{"formula": "Au₂InSn₃", "sg": "#187", "case": "Al atom occupying a Sn lattice site (site 4 of 4), 1 out of 18", "xc": "r2SCAN", "unit-cell parameter a [Å]": 4.354, "lattice parameter c [Å]": 18.06, "mean distance between the dopant and its 6 nearest neighbours [Å]": 2.717, "change in cell volume per atom [%]": -1.123}
{"formula": "Sr2ZnAsBi", "sg": "Cmc21", "xc": "r2SCAN", "unit-cell parameter a [Å]": 4.475, "lattice parameter b [Å]": 18.77, "lattice parameter c [Å]": 7.408}
{"formula": "chalcopyrite zinc tin nitride", "case": "P atom occupying a N lattice site, 1 out of 16", "xc": "r2SCAN", "unit-cell parameter a [Å]": 4.810, "lattice parameter c [Å]": 9.639, "mean distance between the dopant and its 4 nearest neighbours [Å]": 2.323, "change in cell volume per atom [%]": 3.420}
{"formula": "Ba₂Bi", "sg": "#139", "case": "As atom occupying a Bi lattice site, 1 out of 10", "xc": "r2SCAN", "unit-cell parameter a [Å]": 5.296, "lattice parameter c [Å]": 19.14, "mean distance between the dopant and its 9 nearest neighbours [Å]": 3.647, "change in cell volume per atom [%]": -1.618}